First-principles data

| crystal | system | method | remark | E_ads (negative for stable adsorption) [eV] |
|---|---|---|---|---|
| EtOH adsorbed on α-quartz SiO2(0001) with 9.7 geminal silanols per nm² | intact molecule, surface coverage 0.70 nm^-2 | CCSD(T)-corrected RPA+rSE//r2SCAN+rVV10 | this method missed its lab check | -0.59 |